Simulation summary

With DFT (r2SCAN), we obtain for orthorhombic YCu2In5 (Immm) a permittivity at 633 nm (ε1) of -15 and a permittivity at 633 nm (ε2) of 36.

With r²SCAN+rVV10, we obtain for orthorhombic BaSrMgAsP (Cmc21) a bulk modulus of 43 GPa.

Calculations on CeNiZn2 (Cmcm) with DFT (r2SCAN) yield a field gradient Vzz (Ni) of 12.9 ×10²¹ V/m², a field gradient's asymmetry (Ni) of 0.10, a quadrupole coupling size (Ni) of 50.6 MHz, a highest NQR line (Ni) of 25.3 MHz, a field gradient Vzz (Zn) of 1.89 ×10²¹ V/m² and a field gradient's asymmetry (Zn) of 0.56.

With r²SCAN shifted to the HSE06 gap, we obtain for orthorhombic InTaTeO5(TeO3) (Pca21) a refractive index at 589 nm (along a) of 2.25, a refractive index at 589 nm (along b) of 2.14 and a refractive index at 589 nm (along c) of 2.19.

Calculations on AcTiTaO6 (C2) with hybrid DFT (HSE06) yield a computed band gap of 5.19 eV.

With r²SCAN+rVV10, we obtain for rhombohedral La8PdAs3Te4 (R-3m) a volume of 31.5 Å³/atom.

With DFT (r2SCAN), we obtain for CrRu5Al4 (P4/mmm) a states at the Fermi level of 0.62 per eV per atom.

With r²SCAN+rVV10, we obtain for orthorhombic Y5GaBi2 (Pnma) an electrons per atom (filled shells, Y 4d) of 2.0, a band centre from the Fermi level (filled shells, Y 4d) of -1.76 eV, an electrons per atom (filled shells, Ga 4s) of 1.2, a band centre from the Fermi level (filled shells, Ga 4s) of -6.26 eV, an electrons per atom (filled shells, Ga 4p) of 2.7 and a band centre from the Fermi level (filled shells, Ga 4p) of -1.46 eV.

Calculations on orthorhombic MnNi14Ga (Amm2) with DFT (r2SCAN) yield a magnetisation of 0.86 T and a spin polarisation at Fermi level of -65 %.

Calculations on trigonal K3AcU2O9 (P-3m1) with DFT (r2SCAN) yield an energy above hull of 36 meV/atom, a cohesive energy of 5.89 eV/atom, a density of 6.17 g/cm³ and a formation energy with spin-orbit coupling of -3.079 eV/atom.

With DFT (r2SCAN), we obtain for tetragonal Ca2Ni4Ge3Sb (P-4m2) an interband ε2 (3 eV) of 8.3 and an interband ε2 (5 eV) of 8.5.

With r²SCAN+rVV10, we obtain for orthorhombic Y2SeS2 (Immm) a gap slope with pressure of -74.4 meV/GPa, a computed gap slope with log volume of 3.94 eV, a computed least direct gap slope with log volume of 2.17 eV and a hydrostatic bulk modulus of 53.0 GPa.